Computed values

According to r2SCAN+rVV10, non-crystalline Ta-Nb-Ti-Ga-O (cation ratio Ta:Nb:Ti:Ga = 33:30:25:12) (remark: a learned potential made the glass) has a mass density of 5.357 g/cc, an E-modulus of 84.1 GPa, a mean cationic coordination number ⟨CN⟩ of 5.42, an avg. bond length of 1.939 Å and a ΔEf of -2.92 eV atom⁻¹.
At the r2SCAN+rVV10 level, non-crystalline germanium-arsenic-tellurium-selenium (30 at.% Ge, 24 at.% As, 15 at.% Te and 31 at.% Se) (remark: a learned potential made the glass) shows a mass density of 4.809 g/cc, an E-modulus of 25.5 GPa, a ⟨CN⟩ of 2.84, an avg. bond length of 2.488 Å and a ΔEf of -0.0399 eV atom⁻¹.
According to DFT-r2SCAN, amorphous tungsten-molybdenum (51 at.% W and 49 at.% Mo) (remark: a learned potential made the glass) has a mass density of 14.35 g/cc, a ⟨CN⟩ of 12.9, an avg. bond length of 2.892 Å and a ΔEf of 0.386 eV atom⁻¹.
At the r2SCAN+rVV10 level, non-crystalline Ta-Hf-Si-Al-O (cation ratio Ta:Hf:Si:Al = 54:31:9:6) (remark: a learned potential made the glass) shows a mass density of 7.373 g/cc, an E-modulus of 103 GPa, a mean cationic coordination number ⟨CN⟩ of 5.63, an avg. bond length of 1.980 Å and a ΔEf of -3.22 eV atom⁻¹.
According to r2SCAN with HSE06's shift, amorphous In50Sn40Ga10 oxide (remark: a learned potential made the glass) has a refractive index at a wavelength of 633 nm of 2.088.
At the r2SCAN with HSE06's shift level, amorphous Y50Si29Zr21 oxide (remark: a learned potential made the glass) shows a calculated Tauc band gap of 5.60 eV and a refractive index at a wavelength of 633 nm of 1.895.
At the r2SCAN with HSE06's shift level, non-crystalline Si-Y-P-Ba-O (cation ratio Si:Y:P:Ba = 50:23:21:6) (remark: a learned potential made the glass) shows a calculated Tauc band gap of 6.82 eV and a refractive index at a wavelength of 633 nm of 1.618.
According to DFT-r2SCAN, non-crystalline silicon-tellurium (39 at.% Si and 61 at.% Te) (remark: a learned potential made the glass) has a static k value of 11.3.
According to DFT-r2SCAN, amorphous iron-nickel-boron (59 at.% Fe, 20 at.% Ni and 21 at.% B) (remark: a learned potential made the glass) has a mass density of 7.592 g/cc, a ⟨CN⟩ of 12.2, an avg. bond length of 2.451 Å and a ΔEf of -0.00826 eV atom⁻¹.
At the r2SCAN with HSE06's shift level, amorphous Ge38Sb27Te35 (remark: a learned potential made the glass; this method failed a lab check: Tauc gap, between like materials) shows a calculated Tauc band gap of 0.290 eV.
At the r2SCAN with HSE06's shift level, non-crystalline (Al0.65La0.21B0.14)2O3 (remark: a learned potential made the glass) shows a refractive index at a wavelength of 633 nm of 1.746.
According to DFT-r2SCAN, non-crystalline tungsten-silicon-nitrogen (50 at.% W, 11 at.% Si and 39 at.% N) (remark: a learned potential made the glass) has a mass density of 12.80 g/cc and a ΔEf of -0.0581 eV atom⁻¹.
At the r2SCAN+rVV10 level, non-crystalline Si32.8Sr6.6Mg2.1O26.9N31.6 (remark: a learned potential made the glass) shows a mass density of 3.080 g/cc, an E-modulus of 132 GPa, a mean cationic coordination number ⟨CN⟩ of 4.55, an avg. bond length of 1.982 Å and a ΔEf of -1.97 eV atom⁻¹.
At the r2SCAN with HSE06's shift level, non-crystalline Zr/Ta-doped Al2O3 (13 cation % Zr and 5 cation % Ta) (remark: a learned potential made the glass) shows a calculated Tauc band gap of 5.38 eV and a refractive index at a wavelength of 633 nm of 1.795.
At the DFT-r2SCAN level, non-crystalline gallium-germanium-antimony-selenium (6 at.% Ga, 25 at.% Ge, 14 at.% Sb and 55 at.% Se) (remark: a learned potential made the glass) shows a static k value of 21.7.
According to DFT-r2SCAN, amorphous cobalt-chromium-silicon-boron (75 at.% Co, 10 at.% Cr, 5 at.% Si and 10 at.% B) (remark: a learned potential made the glass) has a mass density of 8.110 g/cc, a ⟨CN⟩ of 12.3, an avg. bond length of 2.467 Å and a ΔEf of 0.0871 eV atom⁻¹.